Simulation summary

crystal & symmetry & functional & hole mass in the heaviest direction [mₑ] & holes' distance to the next band at their edge [eV] & electrons' least distance to the next band, among the states near their edge [eV] & holes' least distance to the next band, among the states near their edge [eV] & greatest mass of either carrier in any direction in r2SCAN [mₑ] \\
\hline
CaMg$_2$Sb$_2$ & P-3m1 & DFT-r2SCAN & 0.74 & 0.19 & 1.07 & 0.11 & 1.25 \\